DFT results

Task: estimate the PET-OMat-S (machine-learned potential) result for CTi$_4$ (I4$_1$/amd, No. 141).
Answer: volume 14 A^3/atom

Q: What does SevenNet-l3i5+D3(BJ) (machine-learned potential) give for Sn4TiS4Se6 (P3m1) (+2.25% biaxial strain in the (0001) plane)?
A: The volume is 24 A^3/atom.